First-principles data

PET-MAD-S 1.6 (machine-learned potential) run on Rb2NaBiF6 [P4/mmm, No. 123], in the unit cell of Cs2NaBiF6 (remark: without LO-TO splitting) finished: highest phonon wavenumber at q = 0 (without LO–TO splitting) = 433 1/cm